DFT results

Compound & Symmetry & Functional & V/N [A^3/atom] \\
\hline
KNa2Sc3Se6 & Cm & GGA-PBEsol & 23.8 \\
MgTaRu2 & P4/mmm & GGA-PBEsol & 15.1 \\